Calculations on Ni2RhPtGe2 (P4mm) with r²SCAN yield a volume-normalized absorption cross section of a small nanosphere in water (400–700 nm) of 13 μm²/μm³ and a volume-normalized absorption cross section of a small nanosphere in water (700–1350 nm) of 4.1 μm²/μm³.